ZrMnZn3Cu (space group R3m, no. 160) was studied in HSE06, where its electronic DOS in a window of about ±0.4 eV centered on the Fermi energy equals 0.440 states/eV per atom, its spin polarization around the Fermi energy equals -74.39 % and its max. atomic spin moment ms equals 3.972 Bohr magnetons. TiNb2Mo3 (space group Cmmm, no. 65) was studied in r²SCAN, where its electronic DOS in a window of about ±0.4 eV centered on the Fermi energy equals 1.029 states/eV per atom. Within WC, PtSe2 (space group Pa-3, no. 205) is found to have an electronic DOS in a window of about ±0.4 eV centered on the Fermi energy of 0.592 states/eV per atom. Within r2SCAN+rVV10, CsCl-type RhAl is found to have an electronic DOS in a window of about ±0.4 eV centered on the Fermi energy of 0.307 states/eV per atom. Within v2-sregTM, Sc2InS (space group P63/mmc, no. 194) is found to have an electronic DOS in a window of about ±0.4 eV centered on the Fermi energy of 0.531 states/eV per atom. Within HSE06, CoCu2Ni2 (space group I4mm, no. 107) is found to have an electronic DOS in a window of about ±0.4 eV centered on the Fermi energy of 0.393 states/eV per atom, a spin polarization around the Fermi energy of -44.43 % and a max. atomic spin moment ms of 2.154 Bohr magnetons. Within optB88-vdW, Pd2AlSn (space group P21/c, no. 14) (2 + 2 superlattice) is found to have an electronic DOS in a window of about ±0.4 eV centered on the Fermi energy of 0.298 states/eV per atom. Ti2Co2SiGe (space group P21/m, no. 11) (2 + 2 superlattice) was studied in HSEsol, where its electronic DOS in a window of about ±0.4 eV centered on the Fermi energy equals 0.457 states/eV per atom. Within M06-SX, Zr2Ta2SeSTe6 (space group P3m1, no. 156) (1 + 1 superlattice) is found to have an electronic DOS in a window of about ±0.4 eV centered on the Fermi energy of 0.316 states/eV per atom. Within LDA, NbWIr6 (space group P-6m2, no. 187) (1 + 1 superlattice) is found to have an electronic DOS in a window of about ±0.4 eV centered on the Fermi energy of 0.480 states/eV per atom. Within PBEsol, Ta5Nb5Mn2 (space group Pmmm, no. 47) (1 + 1 superlattice) is found to have an electronic DOS in a window of about ±0.4 eV centered on the Fermi energy of 1.028 states/eV per atom. Cu6TiIn (space group Pmm2, no. 25) (1 + 1 superlattice) was studied in HSE06, where its electronic DOS in a window of about ±0.4 eV centered on the Fermi energy equals 0.337 states/eV per atom. Within PBEsol, La2Cu2Zn4SiGe (space group Pmm2, no. 25) (1 + 1 superlattice) is found to have an electronic DOS in a window of about ±0.4 eV centered on the Fermi energy of 0.380 states/eV per atom. Within r²SCAN, HfCuGa (space group P63/mmc) is found to have an electronic DOS in a window of about ±0.4 eV centered on the Fermi energy of 0.578 states/eV per atom. Within r²SCAN, GdYIn2Al4 (space group P4/mmm) (1 + 1 superlattice) is found to have an electronic DOS in a window of about ±0.4 eV centered on the Fermi energy of 0.339 states/eV per atom, a spin polarization around the Fermi energy of -8.16 % and a max. atomic spin moment ms of 6.853 Bohr magnetons. Within vdW-DF2, MgCo2Zn3SnSi (space group P3m1, no. 156) (1 + 1 superlattice) is found to have an electronic DOS in a window of about ±0.4 eV centered on the Fermi energy of 0.412 states/eV per atom.